Q: What does HSE06 hybrid DFT give for CoNbO$_{4}$ (C2/m)?
A: The calculated bandgap is 3.37 eV.